Computed values

DFT (r2SCAN) run on Ru4AsP (P4mm), Ge on the As site (GeAs), sublattice concentration 1/4 finished: energy of substitution = 0.08 eV
DFT (PBE) run on InScN2 (P4/mmm), O on the N site (ON) (next to 2 In and 4 Sc), sublattice concentration 1/16 finished: energy of substitution = -2.60 eV
SevenNet-0 (machine-learned potential) run on MoNbS4 (P-6m2), Ta on the Nb site (TaNb), sublattice concentration 1/4 (remark: doubtful: it includes the strain energy of another functional's geometry) finished: energy of substitution = -0.18 eV
SevenNet-0 (machine-learned potential) run on Ge7Si9 (P3m1), P on the Si site (PSi) (site 4 of 9), sublattice concentration 1/27 finished: energy of substitution = -0.21 eV
DFT (r2SCAN) run on AlMg4Sb (R-3m), Li on the Mg site (LiMg) (10-fold site), sublattice concentration 1/16 (remark: doubtful: it includes the strain energy of another functional's geometry) finished: energy of substitution = -0.23 eV
PBEsol+D3 run on Ga2Al2As3Bi (Pm), S on the As site (SAs) (site 2 of 3), sublattice concentration 1/12 (remark: doubtful: it includes the strain energy of another functional's geometry) finished: energy of substitution = -0.25 eV
MACE-MPA-0 (machine-learned potential) run on ZnCdO2 (R3m), N on the O site (NO) (next to 3 Cd and 1 Zn), sublattice concentration 1/14 finished: energy of substitution = 4.34 eV
DFT (PBEsol) run on strontium disilicide (SrSi2) (P4132), Pb on the Si site (PbSi), sublattice concentration 1/16 finished: energy of substitution = 0.80 eV
SevenNet-0 (machine-learned potential) run on Al2PAs (Pm), Se on the As site (SeAs) (site 2 of 3), sublattice concentration 1/6 finished: energy of substitution = -0.49 eV
r2SCAN+D3(BJ) run on AlGaPAs (P3m1), Si on the Ga site (SiGa) (next to 3 As and 1 P), sublattice concentration 1/8 (remark: doubtful: it includes the strain energy of another functional's geometry) finished: energy of substitution = 1.62 eV
DFT-LDA run on NiPtSi2 (Pmn21), Fe on the Ni site (FeNi), sublattice concentration 1/8 finished: energy of substitution = -0.26 eV
DFT (PBEsol) run on BrKO3 (#160), rubidium substitutional on potassium, 1 out of 7 finished: energy of substitution = -0.03 eV